[r²SCAN+rVV10] hexagonal C in P63/mmc, No. 194, (10-10) cleavage, graphite-like structure, atoms of one plane shared between the two cleavage faces (remark: r2SCAN probably overstates the clean faces' magnetism; this cut was chosen for its relaxed work, and a flat one may break fewer bonds): unrelaxed E_sep (opening δ = 1.4 Å) = 10.661 J/m², unrelaxed E_sep (opening δ = 1.9 Å) = 11.339 J/m², unrelaxed E_sep (opening δ = 2.6 Å) = 11.637 J/m², unrelaxed E_sep (opening δ = 3.6 Å) = 11.764 J/m², energy per unit area to pull the two halves far apart without relaxation = 11.852 J/m²
[transition-state theory on ωB97M-V//r²SCAN+rVV10] amorphous TiO2 with 4.1 OH/nm², functionalized by O-H* + MoOF4 → O-MoOF3* + HF, reaction MoOF3* + H2 → MoHF3(OH)*, A = 1.46 nm², P = 10 Pa (remark: not checked against measurements; one patch of a glass that a learned potential made; the reference surface relaxed to a lower form; with estimated vibrations): log10 of the first-order rate constant for reaction of the adsorbed species, in s⁻¹, at 250 °C = -7.5
[r²SCAN+rVV10] Hf0.5Zr0.5O2:La (Pca2₁, 12.5% cation-site substitution, 3.12% of O sites vacant for charge balance), film orientation (001), 0% biaxial strain, Hf14Zr14La4O62 simulation cell, one quasi-random structure: average effective coordination number of La = 7.1, mean La bond length = 2.428 Å, average effective coordination number of Hf = 6.6, mean Hf bond length = 2.131 Å, average effective coordination number of Zr = 6.3, mean Zr bond length = 2.132 Å
[r²SCAN with HSE06 band edges] GaAs, Cl_i center, chemical potentials referenced to the elemental phases (remark: a lower state may be missing; not checked against measurements): energy of defect formation with the Fermi level at the gap centre = 1.85 eV, thermodynamically stable charge state at EF = E_VBM + Eg/2 = 1 e
[ωB97M-V//ωB97X-D3(BJ)] the gas-phase dissociative electron attachment e⁻ + B(allyl)Cl2 → BCl2⁻ + allyl (remark: not checked against measurements): 0 K thermochemical threshold energy = 2.46 eV
[ωB97X-D3(BJ)] the gas-phase ligand exchange Cu(Me-amd) + Al(CH3)3 → Cu(CH3) + Al(Me-amd)(CH3)2, Me-amd: N,N'-dimethylacetamidinate: internuclear separation of the reacting Cu–N bond in the first reactant = 2.03 Å, MBO(Cu–N) for the reacting bond in the first reactant = 0.94, Cu Hirshfeld charge (first reactant) = 0.38 e, R_Al–C (reacting bond in reactant 2) = 1.96 Å, Mayer's bond order for the reacting aluminum-carbon bond in the second-listed reactant = 1.05, q_Hirshfeld(Al) in reactant 2 = 0.59 e
[transition-state theory on r²SCAN+rVV10] single adatom of Ru on W(110) with one quarter of its top-layer sites taken by Ag (remark: not checked against measurements; the added element's arrangement is assumed): jump rate per path along the easiest diffusion direction at 25 °C = 7.9e-24 s⁻¹, jump rate per path along the easiest diffusion direction at 100 °C = 1.2e-16 s⁻¹, jump rate per path along the easiest diffusion direction at 250 °C = 1.8e-08 s⁻¹, jump rate per path along the easiest diffusion direction at 400 °C = 0.00063 s⁻¹
[PBEsol] alpha-Al2O3 in R-3c, No. 167, N_i center, in the lowest-lying minimum on its diffusion path (remark: depends on the cell's size; not checked against measurements): V_rel (q = +3, EF = VBM) = 11.0 Å³, relaxation volume of the defect with charge +3, electron chemical potential at the CBM = 35.6 Å³
[HSE06 ΔSCF on r²SCAN+rVV10 geometries] α-cristobalite-type SiO2(101) with 4.9 CH3/nm² attached to surface silicon atoms, C atom (in C5H8O2; bonded to O and 2 C, and to C of the surface) of reacted acetylacetone (enol) (turned into C6H11O2 (with CH3 from the slab, on Si)), adsorbate coverage of 0.61 per nm² (remark: not checked against measurements; other products may be lower): C 1s core-level binding energy shift ΔEB referenced to C bonded to O and 2 C in the free Hacac molecule (1.31, 1.38 and 1.49 Å from its heavy neighbors) = -1.25 eV
[r²SCAN on r²SCAN+rVV10 geometries] Y substituting for Zr paired with an O vacancy at the 180° domain wall on (010) in polar orthorhombic (Pca2₁) ZrO2, tetragonal distortion in phase across the boundary, polar layers not offset, net charge +1, pair at nonpolar parent coordinates (0, 0, 0) and (0.25, -0.25, 0.25), O site of coordination number 3, 54 Å² of boundary per pair (remark: not checked against measurements; the defect's form is only metastable; uncorrected for its images' field, which can attract the wall): absolute difference in defect energy between the two domains = 0.025 eV
[B2GP-PLYP-D3(BJ)//ωB97X-D3(BJ)] gas-phase dissociative electron attachment e⁻ + GaMe2(NEtMe) → GaMe2 + NEtMe⁻ (remark: not checked against measurements): 0 K thermochemical threshold energy = 2.89 eV
[r²SCAN] In at the (10-11)[1-210] symmetric tilt grain boundary in hcp Ru, one solute atom per 0.66 nm² (remark: not checked against measurements): free-surface segregation energy, ΔE_seg^FS, relative to substitutional solute in bulk Ru, with the solute where cleavage leaves it (negative = segregation favored) = -2.27 eV